[r²SCAN] ordered PtGe₀.₅Si₀.₅ (Pmn2₁), using the Ni₂GeSi cell parameters: density of electronic states g(E) within roughly 0.4 eV on either side of the Fermi level = 0.196 states/eV per atom
[OFR2] NiAuSn₄ (P4/mmm): density of electronic states g(E) within roughly 0.4 eV on either side of the Fermi level = 0.457 states/eV per atom
[r2SCAN+SOC] Sr₂Au₄ZnAgAl₄ (C2/m): density of electronic states g(E) within roughly 0.4 eV on either side of the Fermi level = 0.303 states/eV per atom
[r²SCAN] Li2HfZnIn2 (I4mm): density of electronic states g(E) within roughly 0.4 eV on either side of the Fermi level = 0.336 states/eV per atom, highest Γ-point phonon frequency of the simulation cell = 381.3 cm-1, enthalpy of mixing ΔH_mix from the P4/mmm end members Li₂HfZn₃ and Li₂HfIn₃ = -3.901 meV per atom
[HSE] Hf6ZrTiRh4 (I4mm): density of electronic states g(E) within roughly 0.4 eV on either side of the Fermi level = 0.534 states/eV per atom
[GGA-PBEsol] Ta5Nb3Pt4 (I4mm): density of electronic states g(E) within roughly 0.4 eV on either side of the Fermi level = 0.767 states/eV per atom, Voigt–Reuss–Hill shear modulus = 74.55 GPa, modulus of elasticity (Hill average) = 201.7 GPa, highest Γ-point phonon frequency of the simulation cell = 239.1 cm-1, enthalpy of mixing ΔH_mix from the P4/nmm end members Nb₂Pt and Ta₂Pt = -16.62 meV per atom, Poisson's ratio (Voigt–Reuss–Hill average) = 0.353
[HSE] TaRh₂ (P2₁/m): density of electronic states g(E) within roughly 0.4 eV on either side of the Fermi level = 0.452 states/eV per atom
[WC] Si₃C (P3m1), under an applied pressure of 6 GPa: density of electronic states g(E) within roughly 0.4 eV on either side of the Fermi level = 0.217 states/eV per atom
[AM05] ordered Sr₀.₅Ca₀.₅Sb₂ (P1̄), +1% (001) biaxial strain (remark: doubtful): density of electronic states g(E) within roughly 0.4 eV on either side of the Fermi level = 0.315 states/eV per atom
[GGA-PBEsol] RuPtO4 (Cmmm): density of electronic states g(E) within roughly 0.4 eV on either side of the Fermi level = 0.557 states/eV per atom
[r²SCAN] SnIn₄Te₇ (P3̄m1), using the SnSb₄Te₇ cell parameters: density of electronic states g(E) within roughly 0.4 eV on either side of the Fermi level = 0.301 states/eV per atom
[HSE] CuAl₄Si (I4₁/amd): density of electronic states g(E) within roughly 0.4 eV on either side of the Fermi level = 0.261 states/eV per atom